Computed values

surface decomposition of SiH2Br* to SiH2* + Br* on the Si termination of tetragonal-phase WSi2(112) by rev-vdW-DF2 -> d(Si–Br) at the transition state for the bond being cleaved 2.56 Å, imaginary frequency of the transition state (magnitude, rigid slab) 42 1/cm, Q_ads^TS (Bader, net) -0.28 e, zero-point energy contribution to the forward activation barrier -0.02 eV
decomposition of adsorbed SiBr2CH3 to adsorbed SiBrCH3 and adsorbed Br on silicon-terminated HfSi(210) (indexed with b < c < a) by rev-vdW-DF2 -> d(Si–Br) at the transition state for the bond being cleaved 2.98 Å, imaginary frequency of the transition state (magnitude, rigid slab) 97 1/cm, Q_ads^TS (Bader, net) -0.83 e, zero-point energy contribution to the forward activation barrier -0.01 eV
Br atom transfer from adsorbed SiBrN(CH3)2 to the Si-terminated Mo3Si(110) surface, leaving SiN(CH3)2* by rev-vdW-DF2 -> d(Si–Br) at the transition state for the bond being cleaved 3.10 Å, imaginary frequency of the transition state (magnitude, rigid slab) 97 1/cm, Q_ads^TS (Bader, net) -0.35 e, zero-point energy contribution to the forward activation barrier -0.04 eV
elementary step SiBr3* + * → SiBr2* + Br* on Mo(321) by rev-vdW-DF2 (remark: a reactant or product has no intact minimum; further bonds break past the saddle) -> d(Si–Br) at the transition state for the bond being cleaved 2.60 Å, imaginary frequency of the transition state (magnitude, rigid slab) 84 1/cm, Q_ads^TS (Bader, net) -0.81 e, zero-point energy contribution to the forward activation barrier -0.01 eV
decomposition of adsorbed SiBr3Cl to adsorbed SiBr2Cl and adsorbed Br on silicon-terminated TiSi(210) (indexed with b < c < a) by rev-vdW-DF2 (remark: the saddle is mainly another motion than the bond's breaking) -> d(Si–Br) at the transition state for the bond being cleaved 2.30 Å, imaginary frequency of the transition state (magnitude, rigid slab) 20 1/cm, Q_ads^TS (Bader, net) -0.15 e, zero-point energy contribution to the forward activation barrier -0.01 eV
surface reaction SiBr2(ads) → SiBr(ads) + Br(ads) on C49-TiSi2(021) with Si termination (lattice parameters a < c < b) by rev-vdW-DF2 (remark: the surface itself rearranges) -> d(Si–Br) at the transition state for the bond being cleaved 2.73 Å, imaginary frequency of the transition state (magnitude, rigid slab) 90 1/cm, Q_ads^TS (Bader, net) -0.50 e, zero-point energy contribution to the forward activation barrier -0.02 eV
Br atom transfer from adsorbed SiBrCl2 to the Si-terminated NbSi2(10-12) surface, leaving SiCl2* by rev-vdW-DF2 -> d(Si–Br) at the transition state for the bond being cleaved 3.14 Å, imaginary frequency of the transition state (magnitude, rigid slab) 52 1/cm, Q_ads^TS (Bader, net) -0.65 e, zero-point energy contribution to the forward activation barrier -0.01 eV
reaction SiBr* → Br* + Si* on Si-terminated hexagonal MoSi2(10-11) by rev-vdW-DF2 -> d(Si–Br) at the transition state for the bond being cleaved 2.72 Å, imaginary frequency of the transition state (magnitude, rigid slab) 50 1/cm, Q_ads^TS (Bader, net) -0.37 e, zero-point energy contribution to the forward activation barrier -0.02 eV